{"compound": "YIrSi3", "space_group": "I4mm", "method": "PBEsol with spin–orbit coupling", "rms electron speed at EF [×10⁶ m/s]": 0.61, "logarithmic moment ωln of the Eliashberg function [meV]": 20, "α²F(ω)/ω-weighted RMS phonon energy [meV]": 27, "EPC constant λ × second moment of the phonon energy ⟨ω²⟩ [meV²]": 270, "λ-weighted median phonon energy [meV]": 17, "high-energy cut-off of the phonon spectrum [meV]": 58}